Simulation summary

Crystal; Symmetry; Case; Theory; Remark; Result
hexagonal pentatitanium trisilicide; No. 193; interstitial Ar diffusion; r2SCAN+rVV10 on rescaled r2SCAN geometries; not checked against measurements; "migration barrier for diffusion along [001] (without zero-point energy) 2.27 eV; migration barrier for diffusion along [001] (with zero-point energy from r2SCAN) 2.27 eV"
non-crystalline In–Ga–Zn oxide with [In]:[Ga]:[Zn] = 5:1:3; -; "Ga atom (bonded to 4 O; 3.00 Å from the defect) at an O vacancy holding one H (charge -1; as H on metal; the missing O was bonded to 4 In; nearest metals In at 1.7 Å, In at 1.8 Å, In at 2.2 Å, In at 2.4 Å and Zn at 3.2 Å)"; DFT (r2SCAN); "such values missed their lab check; a learned potential made the glass; it may ionize in a larger cell; metals trap two of the electrons, and in HSE06 such forms are almost never as stable as charge +1; the sign means little, as η is near 1"; "quadrupole coupling C_Q of ⁷¹Ga -11.3 MHz; field-gradient asymmetry η 0.96"
alpha-quartz silicon(IV) oxide; -; Ge incorporated on the Si sublattice paired with C incorporated on the Si sublattice, total spin moment of 1 μB in the -1 charge state and 0 μB in the -2 charge state; hybrid DFT (HSE06); "one charge is never the lowest (negative U); the same atoms are lower as another defect; such values missed their lab check"; "relaxation energy (charge -1, from the geometry of charge -2) 1.80 eV; Huang Rhys factor (charge -1, from the geometry of charge -2) 56; effective phonon energy (charge -1, along the -1/-2 configuration coordinate) 27 meV; relaxation energy (charge -2, from the geometry of charge -1) 1.90 eV; Huang Rhys factor (charge -2, from the geometry of charge -1) 62; effective phonon energy (charge -2, along the -1/-2 configuration coordinate) 26 meV"
CH3OH on Ir(111) in the presence of preadsorbed acac (1.9 ligands/nm²); -; 1.61 nm² cell, acac: acetylacetonate; RPBE//rev-vdW-DF2; "the same calculation in rev-vdW-DF2 missed its lab check on clean surfaces; the clean surface's cell may differ in width"; change in adsorption energy from the clean surface (positive if weaker) 0.14 eV
H3PO4-aided water scission of the Si-O bond in Si(OH)F2-OH, in the aqueous phase; -; with 3 extra explicit water molecules and 1 M etchant, via an associative route; ωB97M-V/SMD//B3LYP-D4; "this method missed its lab check; a structure keeps a stray imaginary mode"; "electronic energy of the reactant complex relative to the separated reactants -52.5 kJ/mol; electronic energy of the second intermediate relative to the separated reactants (adduct) -34.6 kJ/mol"
a shorted capacitor of polar (Pca21) Hf0.5Zr0.5O2 (001) between Si-ended CoSi2(001) electrodes; -; 12 cation planes thick, ordered alloy, fluorite-type CoSi2 strained to fit the film, abrupt single-domain model, polarization counted from cubic fluorite; r2SCAN+rVV10; "not checked against measurements; the electrode is strained by up to 5.1%"; out-of-plane electric field in the film (negative if it opposes the polarization) 0.0 MV/cm
rock salt ZnS with Mg on 25% of the cation sites; -; stress-free, one quasi-random Zn36Mg12S48 cell; r2SCAN+rVV10; -; volume per cation site 32.88 Å³
cubic titanium(IV) carbide; No. 225; interstitial O diffusion, at the energy minimum O displaces one C atom and sits on its lattice site; DFT (r2SCAN); "not checked against measurements; a lower path may have been missed"; "migration barrier for diffusion in three dimensions (without zero-point energy) 4.30 eV; migration barrier for diffusion in three dimensions (with zero-point energy) 4.29 eV"